{"compound": "Hg2Cd3S4Se", "space_group": "R3m", "system": "+2% biaxial strain in the (0001) plane", "method": "r²SCAN", "remark": "without LO-TO splitting", "maximum zone-center phonon frequency (no LO-TO splitting) [1/cm]": 282}
{"compound": "Cu3Sn4", "space_group": "C2/m", "method": "r2SCAN+D3(BJ)-ATM", "mean density of states in a window of roughly ±0.2 eV centred on EF [states/eV per atom]": 0.336}